Computed values

Q: What does r2SCAN+rVV10 give for tetragonal Rb<sub>3</sub>Mg<sub>2</sub>I<sub>2</sub>Br<sub>5</sub> (I4/mmm)?
A: The in-plane (ab) hole effective mass is 3.7 m₀ and the hole effective mass along the c axis is 1.5 m₀.

Q: What does r2SCAN give for triclinic Ni<sub>2</sub>CuZn<sub>9</sub> (P-1)?
A: The reflectivity at 450 nm is 63 %, the reflectivity at 550 nm is 59 %, the reflectivity at 633 nm is 54 % and the reflectivity at 650 nm is 54 %.

Q: What does HSE06 give for tetragonal MgFeAlO<sub>4</sub> (P4<sub>1</sub>22)?
A: The magnitude of the largest Fe magnetic moment within atomic spheres is 4.06 μB and the magnitude of the largest O magnetic moment within atomic spheres is 0.19 μB.

Q: What does r2SCAN give for tetragonal Ti<sub>2</sub>PtCu (P4/mmm)?
A: The bare Drude plasma energy is 5.12 eV, the minimum unscreened plasma energy over polarizations is 5.04 eV, the energy of the lowest-lying plasmon is 12.87 eV, the LSPR quality factor −ε′/ε″ (λ = 633 nm) is 0.37, the solar-weighted absorptance of an optically thick sample is 37 % and the daylight transmission at 10 nm thickness is 30 %.

Task: estimate the r2SCAN result for AgPdO(PO4) (P-1).
Answer: maximum spin moment within an atomic sphere 0.72 μB

Task: estimate the r2SCAN result for cubic Bi<sub>3</sub>In<sub>5</sub>O<sub>12</sub> (Ia-3d).
Answer: effective mass of electrons 2.30 m₀

Q: What does r2SCAN give for orthorhombic Rh<sub>4</sub>PtGa (Cmmm)?
A: The ΔH<sub>f</sub> is -0.2 eV atom⁻¹.

Q: What does r2SCAN give for tetragonal ZrPd<sub>7</sub>Sb<sub>2</sub> (I4/mmm)?
A: The elastic stiffness C11 is 177 GPa, the elastic stiffness C12 is 131 GPa, the elastic stiffness C13 is 125 GPa, the elastic stiffness C33 is 196 GPa, the elastic stiffness C44 is 71.4 GPa and the elastic stiffness C66 is 54.3 GPa.